Calculated properties

At the r²SCAN level, substitutional Se on the O site in tetragonal zirconium silicate (ZrSiO4) (I41/amd) (remark: this charge state isn't settled) shows a d_min(Se–Zr), q = -2 of 2.44 Å and an off-centre displacement of the Se atom at charge -2 of 0.32 Å.